Computed values

| Compound | Space group | Case | Functional | Remark | Density of states within about 0.2 eV of the Fermi level [states/eV per atom] |
|---|---|---|---|---|---|
| (100) CaAg2Ga surface | Pnma, orthorhombic | 11.6 Å thick | r²SCAN | doubtful | 0.369 |
| YHfSb | P4/nmm, tetragonal | - | LDA | - | 0.815 |